DFT results

When the cleavage by aqueous HF$_{2}$⁻ of the Si–O bond in the PSG cluster model SiF$_{3}$-OPO(OH)$_{2}$ (3 further explicit waters, etchant at 1 mol/L, associative path) is calculated with ωB97M-V/SMD//B3LYP-D4 (remark: this method missed its lab check), the G$_{rel}$ of the reactant complex (RC) at 25 °C, with the infinitely separated reactants set to zero is -15.4 kJ/mol, the Gibbs free energy of the first transition state (Si-O bond formation and H transfer) relative to the separated reactants at 25 °C is -13.8 kJ/mol, the relative free energy ΔG of the adduct IM1 at 25 °C (separated reactants taken as zero) is -39.8 kJ/mol, the TS2 free energy vs. free reactants (2 H transfers, 25 °C) is -31.9 kJ/mol, the relative Gibbs energy of the adduct INT2 (25 °C, separated reactants as zero) is -41.7 kJ/mol and the Gibbs free energy of the third transition state (Si–F bond formation with 3 H transfers) relative to the separated reactants at 25 °C is -30.6 kJ/mol.
When the breaking of the Si-O bond in a cluster model of SiO$_{2}$, Si(OSiH$_{3}$)$_{2}$(OCH$_{3}$)-OSiH$_{3}$, by HF with H$_{3}$O⁺ participation in the aqueous phase (3 further explicit waters, etchant at 1 mol/L, its parts already together, associative path) is calculated with ωB97M-V/C-PCM//B3LYP-D4 (remark: this method missed its lab check), the G$_{rel}$ of the reactant complex (RC) at 25 °C, with the infinitely separated reactants set to zero is 21.3 kJ/mol, the ΔG(separated reactants → TS1) for Si-F formation with 3 H transfers at 25 °C is 61.5 kJ/mol, the relative free energy ΔG of the adduct IM1 at 25 °C (separated reactants taken as zero) is 30.4 kJ/mol, the TS2 free energy vs. free reactants (2 H transfers, 25 °C) is 54.6 kJ/mol, the relative Gibbs energy of the adduct INT2 (25 °C, separated reactants as zero) is 43.2 kJ/mol and the TS3 free energy vs. free reactants (Si-O bond rupture, 25 °C) is 41.3 kJ/mol.
We ran PBE0-D3(BJ)/SMD//B3LYP-D4 on H$_{3}$PO$_{4}$-induced B–O bond rupture in aqueous solution for the borosilicate glass model B(OH)F-OSi(OH)$_{3}$ (3 further explicit waters, etchant at 1 mol/L, associative path) (remark: this method missed its lab check) and found that its G$_{rel}$ of the reactant complex (RC) at 25 °C, with the infinitely separated reactants set to zero is 11.6 kJ/mol, its relative free energy ΔG of the adduct IM1 at 25 °C (separated reactants taken as zero) is -8.3 kJ/mol, its TS2 free energy vs. free reactants (2 H transfers, 25 °C) is 30.4 kJ/mol, its relative Gibbs energy of the adduct INT2 (25 °C, separated reactants as zero) is 28.7 kJ/mol, its TS3 free energy vs. free reactants (B-O bond rupture, 25 °C) is 39.3 kJ/mol and its product-complex free energy at 25 °C, referenced to the free reactants is 15.8 kJ/mol.
We ran PBE0-D3(BJ)/SMD//B3LYP-D4 on the H$_{2}$SO$_{4}$-aided reaction of Si(OH)$_{3}$-N(SiH$_{3}$)$_{2}$ (SiN cluster model) with liquid water to break the Si-N bond (3 further explicit waters, etchant at 1 mol/L, its parts already together, associative path) (remark: this method missed its lab check) and found that its G$_{rel}$ of the reactant complex (RC) at 25 °C, with the infinitely separated reactants set to zero is 9.2 kJ/mol, its relative Gibbs energy of TS1 (Si-O formation, 25 °C, separated reactants taken as zero) is 55.4 kJ/mol, its relative free energy ΔG of the adduct IM1 at 25 °C (separated reactants taken as zero) is 41.8 kJ/mol, its Gibbs free energy of the second transition state (H transfer) relative to the separated reactants at 25 °C is 46.9 kJ/mol, its relative Gibbs energy of the adduct INT2 (25 °C, separated reactants as zero) is 49.0 kJ/mol and its TS3 free energy vs. free reactants (Si-N bond rupture, 25 °C) is 51.0 kJ/mol.
When the aqueous cleavage of the Si-O bond of Si(OH)3-OSi(OH)3 (a cluster model of SiO2) by water (helped by NH4⁺) (3 further explicit waters, etchant at 1 mol/L, associative path) is calculated with ωB97M-V/SMD//B3LYP-D4 (remark: this method missed its lab check), the G$_{rel}$ of the reactant complex (RC) at 25 °C, with the infinitely separated reactants set to zero is 6.7 kJ/mol, the relative free energy ΔG of the adduct IM1 at 25 °C (separated reactants taken as zero) is 60.9 kJ/mol, the relative Gibbs energy of the adduct INT2 (25 °C, separated reactants as zero) is 82.6 kJ/mol, the Gibbs energy ΔG of transition state 3 (hydrogen transfer step) with respect to infinitely separated reactants at 25 °C is 83.7 kJ/mol, the G$_{rel}$ of the 3rd intermediate (adduct, T = 25 °C, zero at isolated reactants) is 73.6 kJ/mol and the free energy of the Si–O bond-breaking transition state TS4 relative to the isolated reactants at 25 °C is 73.9 kJ/mol.
When the aqueous cleavage of the Si-C bond of Si(OH)3-CH3 (a cluster model of a low-k organosilicate) by water (helped by NH3) (3 further explicit waters, etchant at 1 mol/L, associative path) is calculated with ωB97M-V/C-PCM//B3LYP-D4 (remark: this method missed its lab check), the G$_{rel}$ of the reactant complex (RC) at 25 °C, with the infinitely separated reactants set to zero is 13.8 kJ/mol, the Gibbs free energy of the first transition state (Si-O bond formation and H transfer) relative to the separated reactants at 25 °C is 70.4 kJ/mol, the free energy of the adduct intermediate relative to the isolated reactants at 25 °C is 68.8 kJ/mol, the Gibbs energy of the Si–C cleavage/H-transfer transition state (TS2) at 25 °C measured from the reactants at infinite separation is 160.6 kJ/mol and the product-complex free energy at 25 °C, referenced to the free reactants is -64.5 kJ/mol.
We ran DLPNO-CCSD(T)/CBS//B3LYP-D4 plus ωB97M-V/SMD solvation on HF attack on a GeH$_{2}$(OH)-SiH$_{3}$ cluster representing SiGe with Ge–Si bond rupture in aqueous medium (3 further explicit waters, etchant at 1 mol/L, direct path with no adduct) (remark: this method missed its lab check) and found that its G$_{rel}$ of the reactant complex (RC) at 25 °C, with the infinitely separated reactants set to zero is 20.5 kJ/mol, its ΔG‡ relative to separated reactants (Ge–F forming, Ge–Si breaking, 4 H transfers, 25 °C) is 168.3 kJ/mol and its product-complex free energy at 25 °C, referenced to the free reactants is -10.8 kJ/mol.
When the aqueous oxidation of the Si-H bond of Si(GeH3)(SiH3)2-H (a cluster model of SiGe) by HO2⁻ (3 further explicit waters, etchant at 1 mol/L, multistep oxidation) is calculated with ωB97M-V/SMD//B3LYP-D4 (remark: this method missed its lab check), the G$_{rel}$ of the reactant complex (RC) at 25 °C, with the infinitely separated reactants set to zero is 27.7 kJ/mol, the relative Gibbs energy of TS1 (Si-O formation, 25 °C, separated reactants taken as zero) is 34.1 kJ/mol, the free energy of the adduct intermediate relative to the isolated reactants at 25 °C is 16.6 kJ/mol and the product-complex free energy at 25 °C, referenced to the free reactants is -407.4 kJ/mol.
We ran ωB97M-V/C-PCM//B3LYP-D4 on the aqueous cleavage of the Si-Cl bond of Si(OSiH3)2(OH)-Cl (a cluster model of SiO2 with leftover Cl) by acid hydrolysis with H3O⁺ (3 further explicit waters, etchant at 1 mol/L, associative path) (remark: this method missed its lab check; probably too high, as the hydronium must stay beside the bond) and found that its G$_{rel}$ of the reactant complex (RC) at 25 °C, with the infinitely separated reactants set to zero is 45.4 kJ/mol, its relative Gibbs energy of TS1 (Si-O formation, 25 °C, separated reactants taken as zero) is 72.4 kJ/mol, its free energy of the adduct intermediate relative to the isolated reactants at 25 °C is 68.0 kJ/mol, its Gibbs free energy of TS2 (Si–Cl bond cleavage with H transfer) relative to the separated reactants at 25 °C is 78.8 kJ/mol and its product-complex free energy at 25 °C, referenced to the free reactants is 41.3 kJ/mol.
When the wet chemical oxidation of the Ge-Sn bond in GeSn (cluster model GeH$_{3}$-SnH$_{3}$) by aqueous H$_{2}$O$_{2}$ (3 further explicit waters, etchant at 1 mol/L, one-step oxidation) is calculated with PBE0-D3(BJ)/SMD//B3LYP-D4 (remark: this method missed its lab check), the G$_{rel}$ of the reactant complex (RC) at 25 °C, with the infinitely separated reactants set to zero is 26.0 kJ/mol, the ΔG‡ relative to separated reactants (Ge-O and Sn-O forming, Ge-Sn and O-O breaking, 25 °C) is 148.1 kJ/mol and the product-complex free energy at 25 °C, referenced to the free reactants is -301.3 kJ/mol.
We ran r2SCAN-D4/SMD//B3LYP-D4 on the aqueous cleavage of the Ti-O bond of TiF3-OTi(OH)3 (a cluster model of TiO2) by HF with H3O⁺ (3 further explicit waters, etchant at 1 mol/L, its parts already together, a path on which the metal first binds the new group) (remark: this method missed its lab check; includes the metal's uptake of water; the metal may hold too few waters; forms with a further bridge, which can be much lower, were left out) and found that its G$_{rel}$ of the reactant complex (RC) at 25 °C, with the infinitely separated reactants set to zero is -36.2 kJ/mol, its Gibbs free energy of the first transition state (Ti-F bond formation and H transfer) relative to the separated reactants at 25 °C is -23.1 kJ/mol, its intermediate free energy referenced to the free reactants (bond not yet broken, entering group other than water bonded to the metal, 25 °C) is -71.8 kJ/mol, its G(TS2) − G(separated reactants) for the Ti–O bond-breaking step at 25 °C is -21.5 kJ/mol and its product-complex free energy at 25 °C, referenced to the free reactants is -33.0 kJ/mol.
When OH⁻-induced splitting of Ga(OH)$_{2}$(H$_{2}$O)-PH$_{2}$ (GaP model cluster) at its Ga–P bond under aqueous conditions (1 further explicit water, etchant at 1 mol/L, hydrolysis) is calculated with r2SCAN-D4/SMD//B3LYP-D4 (remark: this method missed its lab check; includes the metal's uptake of water; the metal may hold too few waters; with so few waters the separated reactants lie too high, so the etchant seems too reactive), the G$_{rel}$ of the reactant complex (RC) at 25 °C, with the infinitely separated reactants set to zero is -79.4 kJ/mol, the ΔG(TS1) vs. separated reactants (Ga-O forms, Ga-P breaks, 25 °C) is 19.2 kJ/mol, the Gibbs energy of the intermediate relative to the separated reactants (with the bond broken and no new group other than water on the metal, 25 °C) is -8.8 kJ/mol and the product-complex free energy at 25 °C, referenced to the free reactants is -87.5 kJ/mol.